First-principles data

cubic In$_3$AlAs$_4$ (space group P$\bar{4}$3m), B interstitial (B$_\text{i}$), an ordered alloy, with the pure elements as reservoirs by HSE06 (remark: a lower state may be missing; not checked against measurements) -> energy of defect formation with the Fermi level at the gap centre 3.35 eV, stable charge state q at midgap E$_F$ 1 e, formation energy in the +3 charge state with the Fermi level at the valence band maximum 2.56 eV, formation energy in the +1 charge state with the Fermi level at the valence band maximum 2.84 eV
monoclinic Al$_7$BN$_8$ (space group Cm), H interstitial (H$_\text{i}$), an ordered alloy, with the pure elements as reservoirs by rev-vdW-DF2 with HSE06 band edges (remark: a lower state may be missing; not checked against measurements) -> energy of defect formation with the Fermi level at the gap centre 0.07 eV, stable charge state q at midgap E$_F$ 1 e
monoclinic InAl$_7$N$_8$ (space group Cm), Ca-on-In substitution (Ca$_\text{In}$), an ordered alloy, with the pure elements as reservoirs by rev-vdW-DF2 with HSE06 band edges (remark: not checked against measurements) -> energy of defect formation with the Fermi level at the gap centre -0.27 eV, stable charge state q at midgap E$_F$ -1 e
3C-SiC (space group F-43m), interstitial Pt, with the pure elements as reservoirs by HSE06 (remark: a lower state may be missing; a hybrid suits this metal reservoir poorly; not checked against measurements) -> energy of defect formation with the Fermi level at the gap centre 8.22 eV, stable charge state q at midgap E$_F$ 1 e, formation energy in the +2 charge state with the Fermi level at the valence band maximum 6.28 eV, formation energy in the +1 charge state with the Fermi level at the valence band maximum 7.11 eV, formation energy in the 0 charge state with the Fermi level at the valence band maximum 8.29 eV
rhombohedral BaTiO$_3$, Cu interstitial (Cu$_\text{i}$), with the pure elements as reservoirs by rev-vdW-DF2 with HSE06 band edges (remark: a lower state may be missing; not checked against measurements) -> energy of defect formation with the Fermi level at the gap centre 3.08 eV, stable charge state q at midgap E$_F$ 2 e
zinc-blende InAs (space group F-43m), Sc on In's site, with the pure elements as reservoirs by rev-vdW-DF2 with HSE06 band edges (remark: not checked against measurements) -> energy of defect formation with the Fermi level at the gap centre -1.15 eV, stable charge state q at midgap E$_F$ 0.00 e
ZnInGaO4 (space group R3m), Re on In's site, with the pure elements as reservoirs by r²SCAN with HSE06 band edges (remark: not checked against measurements) -> energy of defect formation with the Fermi level at the gap centre 0.64 eV, stable charge state q at midgap E$_F$ 1 e
CaF2 (space group Fm-3m), interstitial C, with the pure elements as reservoirs by HSE06 (remark: a lower state may be missing; not checked against measurements) -> energy of defect formation with the Fermi level at the gap centre 7.91 eV, stable charge state q at midgap E$_F$ 1 e, formation energy in the +2 charge state with the Fermi level at the valence band maximum -0.60 eV, formation energy in the +1 charge state with the Fermi level at the valence band maximum 3.19 eV, formation energy in the 0 charge state with the Fermi level at the valence band maximum 8.00 eV, formation energy in the -1 charge state with the Fermi level at the valence band maximum 14.80 eV
orthorhombic ZrO$_2$ (space group Pca2$_1$), Mg interstitial (Mg$_\text{i}$), with the pure elements as reservoirs by rev-vdW-DF2 with HSE06 band edges (remark: a lower state may be missing; not checked against measurements) -> energy of defect formation with the Fermi level at the gap centre 0.41 eV, stable charge state q at midgap E$_F$ 2 e
cubic Y$_2$O$_3$ (space group Ia$\bar{3}$), Ga-on-Y substitution (Ga$_\text{Y}$), on the 8a site with 6 O neighbours at a mean 2.28 Å, with the pure elements as reservoirs by rev-vdW-DF2 with HSE06 band edges (remark: not checked against measurements) -> energy of defect formation with the Fermi level at the gap centre 5.55 eV, stable charge state q at midgap E$_F$ 0.00 e
BN (space group F-43m), interstitial Ti, with the pure elements as reservoirs by r²SCAN with HSE06 band edges (remark: a lower state may be missing; an unsure finite-size correction; not checked against measurements) -> energy of defect formation with the Fermi level at the gap centre 15.32 eV, stable charge state q at midgap E$_F$ 2 e
GaSb, P-on-Ga substitution (P$_\text{Ga}$), with the pure elements as reservoirs by HSE06 (remark: an unsure finite-size correction; not checked against measurements) -> energy of defect formation with the Fermi level at the gap centre 2.27 eV, stable charge state q at midgap E$_F$ 1 e, formation energy in the +2 charge state with the Fermi level at the valence band maximum 1.63 eV, formation energy in the +1 charge state with the Fermi level at the valence band maximum 1.83 eV, formation energy in the 0 charge state with the Fermi level at the valence band maximum 2.34 eV
3R-InSe, H interstitial (H$_\text{i}$), with the pure elements as reservoirs by rev-vdW-DF2 with HSE06 band edges (remark: a lower state may be missing; not checked against measurements) -> energy of defect formation with the Fermi level at the gap centre 1.04 eV, stable charge state q at midgap E$_F$ 1 e
cubic SrTiO$_3$ (space group Pm$\bar{3}$m), Hf-on-Ti substitution (Hf$_\text{Ti}$), with the pure elements as reservoirs by rev-vdW-DF2 with HSE06 band edges (remark: not checked against measurements) -> energy of defect formation with the Fermi level at the gap centre -0.44 eV, stable charge state q at midgap E$_F$ 0.00 e
CuAu-ordered GaAlAs$_2$ (space group P$\bar{4}$m2), Au-on-Ga substitution (Au$_\text{Ga}$), an ordered alloy, with the pure elements as reservoirs by rev-vdW-DF2 with HSE06 band edges (remark: not checked against measurements) -> energy of defect formation with the Fermi level at the gap centre 2.06 eV, stable charge state q at midgap E$_F$ -1 e
tetragonal HfSiO$_4$ (space group I4$_1$/amd), Ru-on-Hf substitution (Ru$_\text{Hf}$), with the pure elements as reservoirs by HSE06 (remark: a hybrid suits this metal reservoir poorly; not checked against measurements) -> energy of defect formation with the Fermi level at the gap centre 10.05 eV, stable charge state q at midgap E$_F$ -1 e, formation energy in the +2 charge state with the Fermi level at the valence band maximum 9.00 eV, formation energy in the +1 charge state with the Fermi level at the valence band maximum 9.39 eV, formation energy in the 0 charge state with the Fermi level at the valence band maximum 10.78 eV, formation energy in the -1 charge state with the Fermi level at the valence band maximum 13.66 eV
MgO, Er-on-Mg substitution (Er$_\text{Mg}$), with the pure elements as reservoirs by rev-vdW-DF2 with HSE06 band edges (remark: the guest's 4f shell is frozen; not checked against measurements) -> energy of defect formation with the Fermi level at the gap centre -0.19 eV, stable charge state q at midgap E$_F$ 1 e
2H-MoSe2 (space group P63/mmc), O on Se's site, with the pure elements as reservoirs by r²SCAN+rVV10 with HSE06 band edges (remark: not checked against measurements) -> energy of defect formation with the Fermi level at the gap centre -1.39 eV, stable charge state q at midgap E$_F$ 0.00 e
tetragonal Zn$_2$SnO$_4$ (space group P4$_1$22), La-on-Zn substitution (La$_\text{Zn}$), on the 4c site with 4 O neighbours at a mean 1.99 Å, with the pure elements as reservoirs by r²SCAN with HSE06 band edges (remark: not converged with the cell's size; not checked against measurements) -> energy of defect formation with the Fermi level at the gap centre -4.95 eV, stable charge state q at midgap E$_F$ 1 e
ZnO, Er-on-Zn substitution (Er$_\text{Zn}$), with the pure elements as reservoirs by rev-vdW-DF2 with HSE06 band edges (remark: the guest's 4f shell is frozen; not checked against measurements) -> energy of defect formation with the Fermi level at the gap centre -4.61 eV, stable charge state q at midgap E$_F$ 1 e
InSb, Cl interstitial (Cl$_\text{i}$), with the pure elements as reservoirs by r²SCAN+rVV10 with HSE06 band edges (remark: an unsure finite-size correction; a lower state may be missing; not checked against measurements) -> energy of defect formation with the Fermi level at the gap centre -0.16 eV, stable charge state q at midgap E$_F$ 1 e
monoclinic YAl$_3$N$_4$ (space group Cm), P-on-Y substitution (P$_\text{Y}$), an ordered alloy, with the pure elements as reservoirs by rev-vdW-DF2 with HSE06 band edges (remark: not checked against measurements) -> energy of defect formation with the Fermi level at the gap centre 0.27 eV, stable charge state q at midgap E$_F$ 2 e
YAG (Y3Al5O12) (space group Ia-3d), La on Al's site, on the 16a site with 6 O neighbours at a mean 1.92 Å, with the pure elements as reservoirs by r²SCAN with HSE06 band edges (remark: not converged with the cell's size; not checked against measurements) -> energy of defect formation with the Fermi level at the gap centre 2.01 eV, stable charge state q at midgap E$_F$ 0.00 e
monoclinic GaAl$_7$N$_8$ (space group Cm), H interstitial (H$_\text{i}$), an ordered alloy, with the pure elements as reservoirs by r²SCAN with HSE06 band edges (remark: a lower state may be missing; not checked against measurements) -> energy of defect formation with the Fermi level at the gap centre 1.56 eV, stable charge state q at midgap E$_F$ 1 e